Calculated properties

formula; system; functional; remark; base-10 logarithm of the forward rate constant in s⁻¹ at 25 °C, with the adsorbed state as the initial state; base-10 logarithm of the forward rate constant in s⁻¹ at 250 °C, with the adsorbed state as the initial state
α-cristobalite SiO2(101) at a surface fluorine density of 4.9 nm⁻²; "etch step (*O)2SiF2 + Cl(g) → (*O)SiClF2 + *O• (Cl• breaking the Si-O back bond, from the Si side; once the site has reacted with 1 HF), lateral cell area of 1.63 nm²"; transition-state theory on rev-vdW-DF2//r²SCAN+rVV10; "r2SCAN+rVV10 missed its lab check on barriers; semilocal DFT tends to lower or remove radicals' barriers"; -8.5; 0.4